Q: What does HSE06+D3 give for Hf2 S3 Se1 (P3̄m1, no. 164)?
A: The average volume per atom is 24 Å^3/atom.